Calculated properties

* NiAs-type NiTe in P63/mmc: r2SCAN (remark: without LO-TO splitting) top zone-centre optical mode 190 cm^-1